Computed values

When BeGdBO₄ (P1, No. 1) is calculated with r2SCAN, the density is 5.93 g/cm3, the decomposition energy ΔEd (compound minus competing phases) is 69 meV/atom and the crystal binding energy relative to isolated atoms is 6.77 eV per atom. When Sn₂KRbO₃ (P2₁3, No. 198) is calculated with r2SCAN+rVV10, the density is 4.53 g/cm3, the decomposition energy ΔEd (compound minus competing phases) is 4 meV/atom and the crystal binding energy relative to isolated atoms is 4.08 eV per atom. We ran r2SCAN+rVV10 on BiPtLi (P6₃/mmc, No. 194) and found that its density is 11.87 g/cm3, its crystal binding energy relative to isolated atoms is 3.86 eV per atom and its density of states at the Fermi level is 0.30 per eV per atom. When W₄Sc₂SrSb (Cmcm, No. 63) is calculated with r2SCAN, the density is 9.82 g/cm3, the decomposition energy ΔEd (compound minus competing phases) is 78 meV/atom, the crystal binding energy relative to isolated atoms is 5.83 eV per atom and the density of states at the Fermi level is 0.60 per eV per atom. When Sr₂LiTeF₃ (P4/nmm, No. 129) is calculated with r2SCAN, the density is 4.47 g/cm3 and the crystal binding energy relative to isolated atoms is 4.71 eV per atom. When CuLuSe₂ (Pnma, No. 62) is calculated with r2SCAN, the density is 7.32 g/cm3, the decomposition energy ΔEd (compound minus competing phases) is 17 meV/atom and the crystal binding energy relative to isolated atoms is 4.67 eV per atom. Experiment gives CuLuSe2 (trigonal, P-3) a density of 7.35 g/cm³ (X-ray). We ran r2SCAN on Be₃ZnTe₄ (I4̄2m, No. 121) and found that its density is 5.21 g/cm3, its decomposition energy ΔEd (compound minus competing phases) is 10 meV/atom and its crystal binding energy relative to isolated atoms is 3.22 eV per atom. When ThCl4 (I41/amd) is calculated with r2SCAN, the density is 4.48 g/cm3, the decomposition energy ΔEd (compound minus competing phases) is 10 meV/atom and the crystal binding energy relative to isolated atoms is 4.71 eV per atom. In experiments on it, the density is 4.59 g/cm³ (tetragonal) and the cohesive energy is 4.75 eV per atom (heats of formation). When Pt₂Hf (Fm3̄m, No. 225) is calculated with r2SCAN, the density is 15.79 g/cm3, the decomposition energy ΔEd (compound minus competing phases) is 373 meV/atom, the crystal binding energy relative to isolated atoms is 6.71 eV per atom and the density of states at the Fermi level is 0.45 per eV per atom. When In18WN20 (Pmn21) is calculated with r2SCAN, the density is 6.83 g/cm3, the decomposition energy ΔEd (compound minus competing phases) is 24 meV/atom and the crystal binding energy relative to isolated atoms is 3.87 eV per atom. When La3NTe (Pnma) is calculated with PBEsol, the density is 7.23 g/cm3, the decomposition energy ΔEd (compound minus competing phases) is 26 meV/atom and the density of states at the Fermi level is 0.63 per eV per atom. We ran r2SCAN on Au₃Pt₂ (R3̄m, No. 166) and found that its density is 19.68 g/cm3, its decomposition energy ΔEd (compound minus competing phases) is 29 meV/atom, its crystal binding energy relative to isolated atoms is 4.30 eV per atom and its density of states at the Fermi level is 0.43 per eV per atom. We ran r2SCAN on MgLi₂SiTe₃Se (Pna2₁, No. 33) and found that its density is 3.72 g/cm3, its decomposition energy ΔEd (compound minus competing phases) is 33 meV/atom and its crystal binding energy relative to isolated atoms is 3.19 eV per atom. We ran r2SCAN+rVV10 on Sn2TeI2 (R-3m) and found that its density is 5.51 g/cm3, its decomposition energy ΔEd (compound minus competing phases) is 13 meV/atom and its crystal binding energy relative to isolated atoms is 2.85 eV per atom. When NpNaO₄ (Cmmm, No. 65) is calculated with r2SCAN, the density is 6.30 g/cm3, the decomposition energy ΔEd (compound minus competing phases) is 68 meV/atom and the crystal binding energy relative to isolated atoms is 5.34 eV per atom. We ran r2SCAN on Ga₆CoBa (P4/mmm, No. 123) and found that its density is 6.57 g/cm3, its decomposition energy ΔEd (compound minus competing phases) is 77 meV/atom, its crystal binding energy relative to isolated atoms is 3.29 eV per atom and its density of states at the Fermi level is 0.32 per eV per atom. When HfZnTeO₆ (P312, No. 149) is calculated with r2SCAN, the density is 7.26 g/cm3, the decomposition energy ΔEd (compound minus competing phases) is 160 meV/atom and the crystal binding energy relative to isolated atoms is 5.00 eV per atom. When IrBaAs₃ (I4mm, No. 107) is calculated with r2SCAN, the density is 8.61 g/cm3, the decomposition energy ΔEd (compound minus competing phases) is 185 meV/atom, the crystal binding energy relative to isolated atoms is 4.22 eV per atom and the density of states at the Fermi level is 0.25 per eV per atom. We ran r2SCAN on Zr₁₂BaC₉O₆ (Cmcm, No. 63) and found that its density is 5.82 g/cm3, its decomposition energy ΔEd (compound minus competing phases) is 49 meV/atom, its crystal binding energy relative to isolated atoms is 7.44 eV per atom and its density of states at the Fermi level is 0.09 per eV per atom. We ran r2SCAN+U+rVV10 on Ni₇CaO₁₄ (P3̄, No. 147) and found that its density is 4.40 g/cm3 and its decomposition energy ΔEd (compound minus competing phases) is 134 meV/atom. We ran r2SCAN+rVV10 on Cd₂MgCs₂Te₄ (Ibam, No. 72) and found that its density is 5.03 g/cm3, its decomposition energy ΔEd (compound minus competing phases) is 1 meV/atom and its crystal binding energy relative to isolated atoms is 2.77 eV per atom. We ran r2SCAN on Nb₃Al₄O₁₄ (P1̄, No. 2) and found that its density is 4.69 g/cm3, its decomposition energy ΔEd (compound minus competing phases) is 79 meV/atom and its crystal binding energy relative to isolated atoms is 6.46 eV per atom. We ran r2SCAN on MgCa₂GeO (Imma, No. 74) and found that its density is 3.39 g/cm3, its decomposition energy ΔEd (compound minus competing phases) is 145 meV/atom, its crystal binding energy relative to isolated atoms is 4.06 eV per atom and its density of states at the Fermi level is 0.06 per eV per atom. We ran r2SCAN on Pb₂TaHf₃B₆ (P3m1, No. 156) and found that its density is 11.84 g/cm3, its crystal binding energy relative to isolated atoms is 6.52 eV per atom and its density of states at the Fermi level is 0.266 per eV per atom. We ran PBEsol on Fe₂ZnO₄ (Fd3̄m, No. 227) and found that its density is 6.10 g/cm3, its decomposition energy ΔEd (compound minus competing phases) is 17 meV/atom and its density of states at the Fermi level is 0.74 per eV per atom. When it is measured, the density is 5.34 g/cm³. When HoPd3S4 (Pm-3n) is calculated with r2SCAN, the density is 6.89 g/cm3, the decomposition energy ΔEd (compound minus competing phases) is 10 meV/atom and the density of states at the Fermi level is 0.42 per eV per atom. We ran r2SCAN+rVV10 on MoWZrO₈ (P2₁, No. 4) and found that its density is 5.91 g/cm3, its decomposition energy ΔEd (compound minus competing phases) is 95 meV/atom and its crystal binding energy relative to isolated atoms is 6.48 eV per atom. We ran r2SCAN on Pd₄Sc₃Y₄ (Cmc2₁, No. 36) and found that its density is 5.90 g/cm3, its decomposition energy ΔEd (compound minus competing phases) is 114 meV/atom, its crystal binding energy relative to isolated atoms is 4.68 eV per atom and its density of states at the Fermi level is 1.02 per eV per atom. When Ir₅La (P6/mmm, No. 191) is calculated with r2SCAN, the density is 17.11 g/cm3, the decomposition energy ΔEd (compound minus competing phases) is 79 meV/atom, the crystal binding energy relative to isolated atoms is 6.88 eV per atom and the density of states at the Fermi level is 1.24 per eV per atom. We ran r2SCAN on MoWBe₂N₄ (Pmn2₁, No. 31) and found that its density is 8.32 g/cm3, its decomposition energy ΔEd (compound minus competing phases) is -3 meV/atom and its crystal binding energy relative to isolated atoms is 5.96 eV per atom. We ran r2SCAN on BiAlTeO6 (P-31c) and found that its density is 6.81 g/cm3, its decomposition energy ΔEd (compound minus competing phases) is -12 meV/atom and its crystal binding energy relative to isolated atoms is 4.63 eV per atom. We ran r2SCAN+rVV10 on GaBi₃O₆ (Cmc2₁, No. 36) and found that its density is 8.79 g/cm3, its decomposition energy ΔEd (compound minus competing phases) is 58 meV/atom and its crystal binding energy relative to isolated atoms is 4.27 eV per atom.